Simulation summary

VCr4Ir5 (space group P4/mmm) was studied in DFT-r2SCAN, where its cell volume per atom equals 13.6 Å³/atom.
Within DFT-r2SCAN, triclinic Ta2Nb6W (space group P-1) is found to have a C45 of 8.5 GPa, a C46 of -13.7 GPa and a C56 of 0.0 GPa.
Within r²SCAN+rVV10 shifted to the HSE06 gap, triclinic AgHg2InBr4 (space group P1) is found to have a n(589 nm) at 49° from the b axis of 2.34, a n(589 nm) at 12° from c of 2.48 and a n (λ = 589 nm, E at 27° to a) of 2.74.
hexagonal PrPdSn (space group P-62m) was studied in DFT-r2SCAN, where its DOS at E_F with SOC equals 0.32 per eV per atom.
Within r²SCAN shifted to the HSE06 gap + spin-orbit coupling, HgBeTe2 (space group I-42d) is found to have a calculated E_onset − E_g of 0.20 eV, an optical absorption edge at 10 μm⁻¹ (direct transitions only) of 2.50 eV, a direct optical absorption coefficient α at λ = 589 nm of 3.1 per μm and a η_max of an ideal 0.5 μm thick solar cell (direct transitions only) of 25.4 %.
Within DFT-r2SCAN, ScZr2AlC (space group P4/mmm) is found to have an imaginary part of the dielectric constant due to interband transitions at 0.5 eV of 1.8, an imaginary part of the dielectric constant due to interband transitions at 0.75 eV of 4.2, an imaginary part of the dielectric constant due to interband transitions at 1 eV of 6.7, an imaginary part of the dielectric constant due to interband transitions at 1.25 eV of 9.3, an imaginary part of the dielectric constant due to interband transitions at 1.5 eV of 11 and an imaginary part of the dielectric constant due to interband transitions at 2 eV of 20.
Zr8Co2C (space group C2/m) was studied in DFT-r2SCAN, where its bulk modulus B equals 109 GPa.
Within DFT-r2SCAN, PdCuAuIn (space group F-43m) is found to have a DOS at E_F with SOC of 0.31 per eV per atom.
Within DFT-r2SCAN, hexagonal LaRh2In (space group P63/mmc) is found to have a ρλ along the worst axis of 19.4 ×10⁻¹⁶ Ω m².
monoclinic Cs2Ag2MnCl6 (space group C2/m) was studied in r²SCAN+U+rVV10, where its minimum Ag–Cl interatomic distance equals 2.44 Å, its minimum Mn–Cl interatomic distance equals 2.52 Å and its minimum Cs–Cl interatomic distance equals 3.46 Å.
hexagonal CsTi3Bi5 (space group P6/mmm) was studied in r²SCAN+rVV10, where its bare intraband plasma frequency ħω_p equals 3.93 eV, its smallest principal value of unscreened ħω_p equals 0.80 eV, its lowest bulk plasmon energy equals 11.17 eV, its solar absorptivity of the opaque material equals 53 %, its luminous transmittance of a 10 nm thick film equals 38 % and its spectral extent of optical hyperbolicity equals 0.62 eV.
Hf9W4Ni (space group P63/mmc) was studied in DFT-r2SCAN, where its cell volume per atom equals 19.7 Å³/atom.
Within r²SCAN+rVV10, triclinic C16H12N3O4Re (space group P-1) is found to have a ⟨V_Bader⟩(N) of 11.6 Å3, a ⟨V_Bader⟩(H) of 6.4 Å3, a ⟨V_Bader⟩(Re) of 13.6 Å3, a ⟨V_Bader⟩(C) of 10.0 Å3 and a ⟨V_Bader⟩(O) of 19.7 Å3.
Within DFT-r2SCAN, SrRh6SiP3 (space group P-6m2) is found to have a cell volume per atom of 14.5 Å³/atom.
Within r²SCAN+rVV10, monoclinic YAg2Cl5 (space group C2/c) is found to have a m*_h (8° off [101]) of 2.2 m₀, a m*_h (8° off [10−1]) of 4.4 m₀ and an effective mass of holes in the b direction of 5.1 m₀.
Ti2PdAu2 (space group Cmcm) was studied in DFT-r2SCAN, where its d(log moment)/d(log volume) equals 0.76 and its hydrostatic bulk modulus equals 157 GPa.
Within DFT-r2SCAN, hexagonal Ca3PtGa3Sn2 (space group P-62m) is found to have a calculated energy band gap of 0.00 eV.
Within DFT-r2SCAN, orthorhombic La2Ge9 (space group Pmmn) is found to have an average La Bader charge of 1.47 e and an average Ge Bader charge of -0.33 e.
AgGaP2S6 (space group Pbca) was studied in r²SCAN+rVV10, where its m_e* along b equals 0.40 m₀, its electron effective mass along the c axis equals 0.76 m₀ and its electron effective mass m_e* along the a direction equals 1.1 m₀.
β-NaTiO(PO4) was studied in DFT-r2SCAN, where its electronic band gap at the r2SCAN level without SOC equals 3.73 eV.
trigonal RbRhVCl6 (space group P312) was studied in DFT-HSE06, where its magnitude of the largest V magnetic moment within atomic spheres equals 2.47 μB.
Y6Si2PSe3 (space group C2/m) was studied in DFT-r2SCAN, where its reflectance at a wavelength of 450 nm equals 31 %, its reflectance at a wavelength of 550 nm equals 32 %, its reflectance at a wavelength of 633 nm equals 35 % and its reflectance at a wavelength of 650 nm equals 36 %.
Within r²SCAN+rVV10, triclinic C16H12Br2N4O2 (space group P-1) is found to have a minimum H–O interatomic distance of 1.01 Å, a minimum C–H interatomic distance of 1.08 Å, a d_NN(N–N) of 1.25 Å, a minimum C–O interatomic distance of 1.33 Å, a minimum C–N interatomic distance of 1.34 Å and a d_NN(C–C) of 1.38 Å.
Within DFT-r2SCAN, hexagonal AuSb (space group P63/mmc) is found to have a bare intraband plasma frequency ħω_p of 7.99 eV, a smallest principal value of unscreened ħω_p of 7.77 eV, a lowest bulk plasmon energy of 12.50 eV, a negative of the ratio of the real to the imaginary part of the permittivity at 633 nm of 0.72, a solar absorptivity of the opaque material of 25 % and a luminous transmittance of a 10 nm thick film of 25 %.